Calculated properties

Task: estimate the r2SCAN meta-GGA result for Ga2O5Zn2 (space group P63/mmc, #194).
Answer: ⟨γ⟩_Wulff 1.14 J m-2, fraction of the Wulff shape covered by the predominant {hkl} family 47 %, equilibrium morphology flatness 1, Wulff shape elongation 1.74, particle sphericity from the Wulff construction 0.865 and nanoparticle formation energy (size 5 nm) -1.733 eV atom⁻¹

Q: What does DFT (PBEsol) give for beta-Zn2V2O7 (space group C2/m)?
A: The ⟨γ⟩_Wulff is 0.47 J m-2, the fraction of the Wulff shape covered by the predominant {hkl} family is 38 %, the equilibrium morphology flatness is 1.02, the Wulff shape elongation is 1.21, the particle sphericity from the Wulff construction is 0.90 and the nanoparticle formation energy (size 5 nm) is -2.005 eV atom⁻¹.

Q: What does DFT (PBEsol) give for TiV2 (space group I4/mmm, #139)?
A: The ⟨γ⟩_Wulff is 2.31 J m-2, the fraction of the Wulff shape covered by the predominant {hkl} family is 37.9 %, the equilibrium morphology flatness is 1.04, the Wulff shape elongation is 1, the particle sphericity from the Wulff construction is 0.95 and the nanoparticle formation energy (size 5 nm) is 0.300 eV atom⁻¹.

Q: What does r2SCAN meta-GGA give for Fe3Ga2Mn3 (space group P-4m2, #115)?
A: The ⟨γ⟩_Wulff is 1.735 J m-2, the equilibrium morphology flatness is 1.01, the Wulff shape elongation is 1, the particle sphericity from the Wulff construction is 0.94 and the nanoparticle formation energy (size 5 nm) is 0.079 eV atom⁻¹.